First-principles data

bare RuAl (110) substrate, surface Ru atom (bonded to H, 6 Al and 4 Ru, and to C of the adsorbate; 0.1 Å above the adsorbate-free surface's top heavy atom; one of 2 alike) beside reacted Ru(EtCp)2 (split into C14H17Ru (on Al and Ru) and H (on Ru)), adsorbed at a surface density of 1.00 × 10¹⁴ per cm² | PBEsol ΔSCF on r2SCAN+rVV10 geometries (remark: its lab check passed, but had no case like this; its calibration, in a metal, may not carry over; other products may be lower) | core-level Ru 3d5/2 binding energy (from the Fermi level, calibrated to one measured line): 278.88 eV
(0001) face of ruthenium with 25% of its hcp hollows filled by oxygen in a 2×2 superstructure, surface Ru atom (bonded to 9 Ru, and to C of the adsorbate; 1.2 Å below the adsorbate-free surface's top heavy atom) beside intact adsorbed Pt(MeCp)Me3, adsorbed at a surface density of 0.99 × 10¹⁴ per cm² | RPBE ΔSCF on r2SCAN+rVV10 geometries (remark: its lab check passed, but had no case like this; partly dissociated, with a bond stretched by over 18%) | core-level Ru 3d5/2 binding energy (from the Fermi level, calibrated to one measured line): 279.61 eV | core-level Ru 3d5/2 binding-energy shift (relative to the substrate's own line): -0.38 eV
clean Rh(111), Ru atom (in C5H5Ru; bonded to 5 C, and to 3 Rh of the surface) of the adsorbed product of the step RuCp2 → Ru(C5H5)* + C5H5*, adsorbed at a surface density of 1.01 × 10¹⁴ per cm² | r2SCAN ΔSCF on r2SCAN+rVV10 geometries (remark: its lab check passed, but had no case like this; its calibration, in a metal, may not carry over; the product may have lower forms; less sure for a transition metal in a compound) | core-level Ru 3d5/2 binding energy (from the Fermi level, calibrated to one measured line): 279.67 eV